Simulation summary

reaction 1/2 [RuF5]2(g) + 9/2 SiH3Cl(g) → RuSi(s) + 5/4 SiF4(g) + 9/4 SiCl2(g) + 27/4 H2(g) / ωB97M-V with measured sublimation enthalpies and rev-vdW-DF2's formation energy of the solid (remark: this method missed its lab check) / change in enthalpy on reaction, ΔH, at 298 K -9.80 eV
H-covered In0.5Ga0.5P(001)-2×2, reaction Mg(C5H5)2(g) + H* → MgC5H5* + C5H6(g) (exchange with a surface group; the molecule's C atom bonds to the surface group's H atom, and the rest of the molecule stays on the surface) at a surface P atom, one H on each dimer, 1.28 nm² cell / r2SCAN+rVV10 (remark: one random arrangement of the alloy) / ZPE correction to the activation barrier, relative to the adsorbed state -0.09 eV / zero-point energy correction to the transition-state energy relative to the separated reactants -0.09 eV / zero-point energy correction to the adsorption energy before reaction 0.00 eV / zero-point correction to ΔE_rxn, from the separated reactants to the separated products 0.02 eV
the C11b MoSi2(110) / 11 atomic planes of N-terminated rock-salt TiN(111) / C11b MoSi2(110) junction, listed from the bottom up, matched at 3:7:3 surface cells, strained by up to 0.8%, each crystal's close-packed rows turned from the last one's by 19° then 19° / DFT (PBEsol) (remark: the same calculation in r2SCAN missed its lab check; an idealized interface) / W_adh of the upper MoSi2 on TiN 3.16 J m⁻²
amorphous HfO2 with 6.7 OH/nm², FC6H4NH2 adsorbed, 1.19 nm² supercell, gas pressure 10 Pa / transition-state theory on HSE06-D3(BJ)//r2SCAN+rVV10 (remark: not checked against measurements; one patch of a glass that a learned potential made) / log10(equilibrium coverage) of the molecularly adsorbed species at 250 °C, as a fraction of sites and with reactions neglected -0.6
clean (110) surface of NiAl, Al atom (bonded to 3 Cl, and to Ni of the surface) of intact adsorbed AlCl3, at a coverage of 1.08/nm² / PBEsol ΔSCF on r2SCAN+rVV10 geometries (remark: not checked against measurements) / Al 2p3/2 binding energy shift relative to Al bonded to 3 Cl in gas-phase AlCl3, with the work function of the adsorbate-free surface added -3.78 eV
rutile TiO2 (P42/mnm, No. 136), titanium-site barium / r2SCAN with HSE06 band edges (remark: the host's gap is unsure; the carriers probably lie mostly on the host's atoms) / (0/2-) transition level above the valence band 1.17 eV / (0/2-) transition level below the conduction band 2.21 eV
silicon (100)-(2×1) with a single hydrogen on each dimer atom, etch step (*Si)2(*SiH)SiF + HF(g) → (*Si)2SiF2 + *SiH2 (HF breaking the Si-Si dimer bond), A = 1.18 nm² per surface cell / ωB97M-V//r2SCAN+rVV10 with a CCSD(T) cluster correction (remark: r2SCAN+rVV10 missed its lab check on barriers) / reaction barrier with respect to the adsorbed reactant 1.74 eV / energy of the transition state relative to the isolated reactants 1.39 eV / reverse activation energy 2.96 eV
aqueous conversion of [NbO(OH)2(H2O)3]⁺ (distorted octahedral, singlet) to [NbO(OH)2(H2O)2]⁺ (trigonal bipyramidal, singlet), water in the balanced reaction taken as liquid / LC-ωPBE-D3(BJ)/SMD//B3LYP-D4 with no outer waters (remark: not checked against measurements) / standard Gibbs free energy change at 25 °C 16.9 kJ/mol
splitting of chemisorbed Ti(CH3)Cl2 into adsorbed Ti(CH3)Cl and a chlorine adatom on Si-terminated C54-type TiSi2(111) / harmonic transition-state theory on RPBE//rev-vdW-DF2 / 300 °C reverse rate constant per site at unit coverages, log10(k/s⁻¹) 9.4
zinc-blende InAs (F-43m), Ti on In's site / hybrid DFT (HSE06) (remark: spin-orbit coupling matters here, and is left out; less sure for a partly filled d or f shell; this method missed its lab check) / (+/0) donor level above the valence band 0.29 eV / (+/0) donor level below the conduction band 0.13 eV
β-Ga2O3 (C2/m, No. 12), oxygen-site nitrogen, charge +2, spin 1/2, on the O site with 3 Ga at a mean 1.91 Å, about C1 symmetry, nucleus: O with 3 Ga at 1.83 to 1.95 Å, 2.65 Å from the atom with the most spin / DD-PBE0 on HSE06 geometries / ¹⁷O A_iso -5.64 MHz / anisotropic ¹⁷O hyperfine coupling constant b (A∥ = a + 2b) -3.87 MHz / ¹⁷O CQ 5.01 MHz / net unpaired spin inside the atomic Voronoi polyhedron 0.021 electrons
amorphous SiO2 of low density, one Ar atom, at one cell's bottleneck, in a ring of 9 Si and 9 O atoms, centred 2.61 Å from the nearest atom of the undisturbed glass, closest contact Ar to O 2.83 Å, at the transition state / r2SCAN+rVV10 (remark: the glass is a bond-switching model) / QTAIM charge of Ar 0.00 e / maximum atomic displacement of the glass 0.22 Å / energy cost of deforming the glass 0.09 eV
the reaction CH2CCHCH* + O* → CHCHCCH* + OH* on Rh(111) / rev-vdW-DF2 / d(C–H) at the transition state for the bond being cleaved 1.45 Å / transition-state H–O distance for the bond being formed 1.31 Å / ν‡ (magnitude of the imaginary frequency, fixed slab) 1660 1/cm / q_Bader(ads) at the TS -1.05 e / ZPE difference between transition state and initial state -0.16 eV
reaction CHCl2Br(g) → CCl2Br(g) + H(g) / CCSD(T)//ωB97X-D3(BJ) (remark: not checked against measurements) / BDE at 0 K 3.97 eV
amorphous oxide of In and Ga in the atomic ratio 3:1, In atom (bonded to 6 O at 2.11 to 2.45 Å), melt-quench model no. 4, without defects / DFT (r2SCAN) (remark: such values missed their lab check, which had only other elements; a learned potential made the glass) / ¹¹⁵In nuclear quadrupole coupling constant (C_Q) -120 MHz / EFG asymmetry parameter η 0.75
tetragonal (P42/nmc) ZrO2 with Y on 6.25% of the cation sites, Ga on 6.25% of the cation sites and compensating vacancies on 3.12% of the O sites, stress-free, one quasi-random Zr28Y2Ga2O62 cell / DFT (LDA) (remark: not checked against measurements) / calculated band-gap energy (counting any defect levels) 3.92 eV